Calculated properties

| formula | case | method | remark | result |
|---|---|---|---|---|
| second transition state of water-phase Si-C scission in the low-k organosilicate model Si(OH)₃-CH₃ by OH⁻ | 2 further explicit waters, etchant at 1 mol/L, associative path; at this point: Si-C breaks and H transfer | B3LYP-D4/C-PCM | - | internuclear distance of the scissile Si–C bond to the leaving group 2.760 angstrom; imaginary frequency (absolute value) 324 cm-1 |
| second transition state in the aqueous oxidation of the Si-C bond of Si(OSiH3)(OH)2-CH3 (a cluster model of a low-k organosilicate) by peracetic acid | 3 further explicit waters, etchant at 1 mol/L, multistep oxidation; at this point: C-O forms, Si-C breaks, O-O breaks and 3 H transfers | B3LYP-D4/C-PCM | - | internuclear distance of the scissile Si–C bond to the leaving group 2.037 angstrom; imaginary frequency (absolute value) 520 cm-1 |
| Ti(CH₃)Cl₃ + SiH(CH₃)₃ → TiHCl₃ + Si(CH₃)₄ ligand-exchange transition state in the gas phase | reaction path with spin multiplicity 1 | ωB97X-D3(BJ) | - | r_Si–C (forming bond) 2.27 angstrom; Si–C Mayer bond order (forming bond) 0.46 |
| the second transition state in the aqueous cleavage of the Si-C bond of Si(OH)3-CH3 (a cluster model of a low-k organosilicate) by HF | 6 further explicit waters, etchant at 1 mol/L, associative path; at this point: Si-C breaks and 3 H transfers | B3LYP-D4/C-PCM | - | internuclear distance of the scissile Si–C bond to the leaving group 2.221 angstrom; imaginary frequency (absolute value) 1370 cm-1 |
| the first transition state in the aqueous cleavage of the Si-C bond of Si(OH)3-CH3 (a cluster model of a low-k organosilicate) by acid hydrolysis with H3O⁺ | 4 further explicit waters, etchant at 1 mol/L, dissociative path; at this point: Si-C breaks and H transfer | B3LYP-D4/C-PCM | a structure keeps a stray imaginary mode | internuclear distance of the scissile Si–C bond to the leaving group 1.998 angstrom; imaginary frequency (absolute value) 746 cm-1 |
| transition state of the gas-phase ligand exchange Si(CH3)3(N(CH3)2) + GeH4 → SiH(CH3)2(N(CH3)2) + GeH3CH3 | reaction path with spin multiplicity 1 | ωB97X-D3(BJ) | - | distance between the Si and C atoms of the bond being broken 2.41 angstrom; MBO(Si–C) for the breaking bond 0.41; distance between the Ge and H atoms of the bond being broken 1.68 angstrom; MBO(Ge–H) for the breaking bond 0.44; r_Si–H (forming bond) 1.64 angstrom; Si–H Mayer bond order (forming bond) 0.46 |
| Co(CH₂CHCH₂)(CO)₃ + SiH₂I₂ → CoI(CO)₃ + SiH₂ICH₂CHCH₂ ligand-exchange transition state in the gas phase | reaction path with spin multiplicity 1 | ωB97X-D3(BJ) | - | r_Si–C (forming bond) 1.90 angstrom; Si–C Mayer bond order (forming bond) 1.00 |
| the third transition state in the aqueous cleavage of the Si-C bond of SiF3-CH2SiH3 (a cluster model of SiC or SiCO) by NH2O⁻ | 3 further explicit waters, etchant at 1 mol/L, associative path; at this point: 3 H transfers | B3LYP-D4/C-PCM | - | internuclear distance of the scissile Si–C bond to the leaving group 1.933 angstrom; imaginary frequency (absolute value) 893 cm-1 |
| first transition state in the aqueous cleavage of the Si-C bond of Si(OH)3-CH2F (a cluster model of a low-k film, as made or after a plasma) by water | 3 further explicit waters, in pure water, associative path; at this point: Si-O forms and 2 H transfers | B3LYP-D4/C-PCM | - | internuclear distance of the scissile Si–C bond to the leaving group 1.915 angstrom; imaginary frequency (absolute value) 692 cm-1; length of the partially formed Si-O bond 1.812 angstrom; angle between the incoming and leaving groups at the reaction center 85 deg |
| Si(OH)₃-CF₃(aq) | starting species, no attack yet on the dash-marked bond | B3LYP-D4/C-PCM | - | internuclear distance of the scissile Si–C bond to the leaving group 1.929 angstrom |
| the first transition state in the aqueous cleavage of the Si-C bond of Si(OH)F2-CH2SiH3 (a cluster model of SiC or SiCO) by H3PO4 | 3 further explicit waters, etchant at 1 mol/L, associative path; at this point: Si-O forms | B3LYP-D4/C-PCM | - | internuclear distance of the scissile Si–C bond to the leaving group 1.848 angstrom; imaginary frequency (absolute value) 89 cm-1; length of the partially formed Si-O bond 2.194 angstrom; angle between the incoming and leaving groups at the reaction center 84 deg |
| second transition state in the aqueous cleavage of the Si-C bond of Si(OSiH3)(OH)2-CH3 (a cluster model of a low-k organosilicate) by HF with H3O⁺ | 3 further explicit waters, etchant at 1 mol/L, its parts already together, associative path; at this point: Si-C breaks and 2 H transfers | B3LYP-D4/C-PCM | - | internuclear distance of the scissile Si–C bond to the leaving group 2.032 angstrom; imaginary frequency (absolute value) 1135 cm-1 |